Calculated properties

PET-MAD-S 1.6 (machine-learned potential) run on Cs₂PdH₆ in Fm-3m finished: shear modulus (VRH average) = 3.68 GPa, VRH-averaged elastic modulus E = 10.02 GPa, c11 = 18.48 GPa, c12 = 8.77 GPa, c44 = 3.05 GPa, Poisson's ratio (Voigt–Reuss–Hill average) = 0.361
PET-OMat-S (machine-learned potential) run on Fe₃RhSi₄ in R3 finished: c44 = 105.8 GPa, Poisson's ratio (Voigt–Reuss–Hill average) = 0.261, longitudinal wave velocity of the polycrystalline aggregate = 7.126 km s⁻¹, transverse sound velocity vt of the polycrystalline aggregate = 4.051 km s⁻¹, Debye temperature ΘD from the average sound velocity = 592.2 K
PBEsol run on Cs₂PbSi in Cmcm finished: wavenumber of the lowest-lying optical phonon at the Brillouin zone centre (negative if imaginary) = -97.86 cm-1
PBEsol run on In3GeBi in P21/m finished: E_f = 0.06 eV atom⁻¹
PBEsol run on Ca₂ZnO₂I₂ in C2/m (remark: without LO-TO splitting) finished: highest Γ-point phonon frequency = 625 cm-1
PBEsol run on CePt2Zn3 in P6/mmm, -3% biaxial strain in the (0001) plane, other dimensions held (remark: doubtful) finished: total magnetic moment per atom = 0.00 Bohr magnetons per atom
r2SCAN run on Ag2ZnSiSe2Te2 in C2, +2% uniaxial strain along [100], other dimensions held finished: ⟨dNN⟩ = 2.490 Å, min. Ag–1NN distance = 2.682 Å, maximum first-shell bond length around silver = 2.779 Å
r2SCAN run on ordered GaSb₀.₂₅P₀.₇₅ in P6₃mc finished: cell length a = 7.920 Å, c lattice constant = 6.531 Å, ρ_calc = 4.620 g cm⁻³, ⟨dNN⟩ = 2.402 Å
PET-OMat-S+D3(BJ) (machine-learned potential) run on Sr2BiSbO4BrCl in Pm, at 4 GPa finished: volume per atom = 20.2 Å3/atom
LDA run on ordered SnS₀.₆Te₀.₄ in Immm finished: wavenumber of the lowest-lying optical phonon at the Brillouin zone centre (negative if imaginary) = -80.86 cm-1
HSE06 run on Y₅Ti₃N₈ in R-3m, +1.6% strain applied along the [1-100] axis finished: electronic density of states near the Fermi level (within about 0.4 eV) = 0.225 states/eV per atom, strain energy = 3.453 meV/atom, uniaxial stress (+ tensile, − compressive) = 5.553 GPa
QSGW run on CS₂ in Cmce, under an applied pressure of 4 GPa finished: computed band gap = 4.53 eV